Calculated properties

compound & symmetry & system & method & remark & result \\
\hline
SrAgIn$_{2}$Sn & I4mm, tetragonal & - & r²SCAN & - & lattice constant a 4.657 Å; lattice constant c 12.47 Å; density 6.679 g/cm³; mean distance to the nearest neighbour 2.924 Å \\
ordered In$_{0.5}$Al$_{0.5}$Se & R3m, rhombohedral & - & PET-OMAD-S (machine-learned potential) & - & energy of formation -0.61 eV/atom \\
AlBP$_{2}$ & Pmn2$_{1}$, orthorhombic & - & PBE0 & - & calculated band gap 2.03 eV \\
LuSb2O4Cl & P4/mmm, No. 123 & +2.4% (100) biaxial strain, out-of-plane dimension fixed & HSE & - & calculated band gap 1.79 eV \\
YZr$_{2}$Cu & P4mm, tetragonal & - & r²SCAN & - & volume 22.3 Å³/atom \\
YK$_{2}$BiSeS$_{3}$ & Pm, monoclinic & - & r²SCAN & - & density 4.176 g/cm³; mean distance to the nearest neighbour 2.896 Å; lattice constant a 7.179 Å; lattice constant b 4.123 Å; lattice constant c 7.777 Å; β of the conventional cell 107.8 ° \\
IrNiCu$_{4}$ & P4/mmm, tetragonal & - & SCAN+rVV10 & - & calculated band gap 0.00 eV \\
ordered Sn$_{0.25}$Si$_{0.25}$Ge$_{0.5}$ & R3m, rhombohedral & -3% biaxial strain in the (0001) plane & r²SCAN & - & density of states within about 0.2 eV of the Fermi level 0.050 states/eV per atom; energy relative to the unstrained cell 23.44 meV/atom; mean in-plane stress, positive in tension -5.144 GPa \\
TaNb$_{2}$C$_{3}$ & P$\bar{6}$2c, hexagonal & - & TM & - & density of states within about 0.4 eV of the Fermi level 0.582 states/eV per atom \\
MoCu2Al & Cmmm & - & MACE-MPA-0 (machine-learned potential) & - & highest zone-centre vibration of the computed cell 316.4 cm⁻¹ \\
Si4C3Ge & Pmm2 & +2% biaxial strain in the (001) plane & HSE & doubtful & energy relative to the unstrained cell 9.616 meV/atom \\
ScZrRuRh & F$\bar{4}$3m, cubic & - & r2SCAN+rVV10 & - & density of states within about 0.2 eV of the Fermi level 0.327 states/eV per atom; mean Fermi velocity 4.109 10⁵ m/s \\
ScSe & P$\bar{6}$m2, hexagonal & - & GGA-PBEsol & - & energy of formation -1.61 eV/atom \\
Ba2OBrI & C2/m & - & GGA-PBEsol & doubtful & hole mass (harmonic mean over directions) 5.804 m_e \\
VCoGe & P63/mmc & -2.4% biaxial strain in the (0001) plane & PET-OMAD-S (machine-learned potential) & - & volume 11.7 Å³/atom \\
TiCrRu4Ir2 & Cmmm & - & r²SCAN & - & density 13.48 g/cm³; mean distance to the nearest neighbour 2.640 Å; lattice constant a 7.594 Å; lattice constant b 7.645 Å; lattice constant c 3.770 Å; mean distance from Ir to its 12 nearest neighbours 2.685 Å \\